First-principles data

| Crystal | Space group | Functional | Average bond length from Ba to its 10 closest atoms [angstrom] |
|---|---|---|---|
| Ba3SrRhAu | Pmm2 | r²SCAN | 3.644 |